{"compound": "rutile (titanium dioxide)", "system": "chromium substituting for titanium, charge +2, atom: Ti with 6 O at 1.84 to 2.22 Å, 3.6 Å from the defect", "method": "DFT-r2SCAN", "QTAIM atomic charge of Ti in the ground state [e]": 2.32, "Δq_Bader(Ti) relative to the pristine bulk [e]": -0.02}
{"compound": "platinum", "space_group": "Fm-3m, No. 225", "system": "titanium on a platinum site at a coherent twin boundary (CTB) on (111)", "method": "DFT-r2SCAN", "Bader charge on Ti at the site closest to the fault plane [e]": 1.71, "d_min(Ti–X) at the site nearest the fault plane, X = any neighboring atom [angstrom]": 2.739, "Q_Bader(Ti), far from the fault [e]": 1.71, "dNN(Ti) far from the fault [angstrom]": 2.732, "defect relaxation volume away from the fault, in the bulk-like region [Å^3]": -0.9}
{"compound": "bare amorphous Al2O3 substrate", "system": "Ti atom (bonded to 4 Cl, and to 2 O of the surface) of intact adsorbed TiCl4, areal coverage of 0.90 per square nanometer", "method": "r2SCAN on r2SCAN+rVV10 geometries", "remark": "one small patch, and a learned potential made the glass; at best metastable, as a reacted form is lower; less sure, as electrons probably drifted into a level that the hole pulls down", "Bader charge of Ti with the core hole (hole charge included) [e]": 1.83, "increase in the adsorbate's Bader electron population with the core hole (an overestimate of the charge transfer)": 0.51}
{"compound": "bare (10-10) face of AlN", "system": "Ti atom (in C6H18N3Ti; bonded to 3 N, and to 2 N of the surface) of the adsorbed product of the step Ti(NMe2)4 → Ti(NMe2)3* + NMe2*, areal coverage of 1.08 per square nanometer", "method": "r2SCAN on r2SCAN+rVV10 geometries", "remark": "the product may have lower forms", "atoms-in-molecules (AIM) charge on Ti in the ground state [e]": 2.02}
{"compound": "NbAl3", "space_group": "I4/mmm", "system": "Ti on Al's site, the lowest of the inequivalent sites", "method": "DFT-r2SCAN", "partial charge on titanium from Bader analysis [e]": 0.96, "μ(Ti) [Bohr magnetons]": 0.25, "relaxation volume [Å^3]": 3.0, "shortest Ti-Nb interatomic distance [angstrom]": 2.77, "shortest Ti-Al interatomic distance [angstrom]": 2.87}
{"compound": "niobium nitride", "space_group": "P-6m2, No. 187", "system": "vacancy-mediated titanium diffusion, substituting for Nb, as a complex with a vacant Nb site", "method": "DFT-r2SCAN", "Bader charge of Ti in the lowest-energy configuration [e]": 1.67, "m_Ti, lowest-energy state [Bohr magnetons]": 0, "defect relaxation volume in the ground state [Å^3]": -6.9, "minimum Ti-N distance in the ground state [angstrom]": 2.18}
{"compound": "bare β-Si3N4(0001)", "system": "Ti atom (in C6H18N3Ti; bonded to 3 N, and to 3 N of the surface) of reacted Ti(NMe2)4 (split into C6H18N3Ti (on N and Si) and C2H6N (on Si)), coverage 0.67 per nm²", "method": "r2SCAN on r2SCAN+rVV10 geometries", "remark": "the surface is metastable, as it has a lower form; other products may be lower; less sure, as electrons probably drifted into a level that the hole pulls down", "Bader charge of Ti with the core hole (hole charge included) [e]": 1.76, "increase in the adsorbate's Bader electron population with the core hole (an overestimate of the charge transfer)": 0.68}